Computed values

DFT-HSE06 gives the (V_Ge + As_Ge) complex in diamond-cubic germanium (at the measured lattice, charge 0, spin 1/2, about Cs symmetry, nucleus: Ge with 4 Ge at 2.45 to 2.46 Å, 4.18 Å from the atom with the most spin) (remark: probably depends on the cell's size; sensitive to the k-mesh; rough, as it's sensitive to the k-mesh; the isotropic part lacks core polarization) a smallest-magnitude principal value of the ⁷³Ge hyperfine tensor of -4.33 MHz, a ⁷³Ge principal hyperfine coupling constant of intermediate magnitude of -4.45 MHz and a ⁷³Ge principal hyperfine coupling constant (largest in magnitude) of -10.6 MHz.